Computed values

r2SCAN+rVV10 shifted to the HSE06 gap run on Cd2GeBr6 [No. 162] finished: refractive index n (λ → ∞) = 2.15, ε_inf = 4.63, 589 nm refractive index = 2.24, long-wavelength Δn = 0.054, birefringence (λ = 589 nm) = 0.063, Abbe number Vd = 17
r2SCAN shifted to the HSE06 gap run on BiCu2O2(PO4) [No. 62] finished: refractive index n (λ → ∞) = 2.01, ε_inf = 4.06, 589 nm refractive index = 2.07, long-wavelength Δn = 0.156, birefringence (λ = 589 nm) = 0.190, Abbe number Vd = 22
r2SCAN shifted to the HSE06 gap run on CdRuTeO6 [No. 163] finished: refractive index n (λ → ∞) = 2.56, ε_inf = 6.55, 589 nm refractive index = 3.50, long-wavelength Δn = 0.991, birefringence (λ = 589 nm) = 2.641, direct absorption onset at α = 1 μm⁻¹ = 1.88 eV
r2SCAN shifted to the HSE06 gap run on Ba2YF7 [No. 15] finished: refractive index n (λ → ∞) = 1.57, ε_inf = 2.47, 589 nm refractive index = 1.58, long-wavelength Δn = 0.008, birefringence (λ = 589 nm) = 0.008, Abbe number Vd = 93
r2SCAN+rVV10 shifted to the HSE06 gap run on Tl2CdCl4 [No. 55] finished: refractive index n (λ → ∞) = 2.02, ε_inf = 4.08, 589 nm refractive index = 2.09, long-wavelength Δn = 0.042, birefringence (λ = 589 nm) = 0.047, Abbe number Vd = 21
r2SCAN shifted to the HSE06 gap+SOC run on Bi4Ta2O11 [P-1] finished: refractive index n (λ → ∞) = 2.36, ε_inf = 5.57, 589 nm refractive index = 2.46, long-wavelength Δn = 0.040, birefringence (λ = 589 nm) = 0.042, Abbe number Vd = 18
r2SCAN shifted to the HSE06 gap run on Ba2CuO3 [No. 71] finished: refractive index n (λ → ∞) = 2.24, ε_inf = 5.03, 589 nm refractive index = 2.48, long-wavelength Δn = 0.747, birefringence (λ = 589 nm) = 1.205, direct absorption onset at α = 1 μm⁻¹ = 3.08 eV
r2SCAN+rVV10 shifted to the HSE06 gap run on Rb3Y2ScS6 [No. 12] finished: refractive index n (λ → ∞) = 2.18, ε_inf = 4.73, 589 nm refractive index = 2.28, long-wavelength Δn = 0.089, birefringence (λ = 589 nm) = 0.115, Abbe number Vd = 14
r2SCAN+U+rVV10 shifted to the HSE06 gap run on Cs2TlTiCl6 [No. 2] finished: refractive index n (λ → ∞) = 1.80, ε_inf = 3.25, 589 nm refractive index = 1.85, long-wavelength Δn = 0.015, birefringence (λ = 589 nm) = 0.015, direct absorption onset at α = 1 μm⁻¹ = 2.92 eV
r2SCAN shifted to the HSE06 gap run on Rb2SrSnO4 [No. 82] finished: refractive index n (λ → ∞) = 1.68, ε_inf = 2.84, 589 nm refractive index = 1.72, long-wavelength Δn = 0.027, birefringence (λ = 589 nm) = 0.027, Abbe number Vd = 31
r2SCAN+U+rVV10 shifted to the HSE06 gap run on Rb2WBr4Cl2 [No. 12] finished: refractive index n (λ → ∞) = 2.00, ε_inf = 3.99, 589 nm refractive index = 2.16, long-wavelength Δn = 0.025, birefringence (λ = 589 nm) = 0.102, direct absorption onset at α = 1 μm⁻¹ = 1.53 eV
r2SCAN shifted to the HSE06 gap run on YScCS [No. 186] finished: refractive index n (λ → ∞) = 3.31, ε_inf = 10.9, 589 nm refractive index = 3.44, long-wavelength Δn = 0.297, birefringence (λ = 589 nm) = 0.315, direct absorption onset at α = 1 μm⁻¹ = 1.18 eV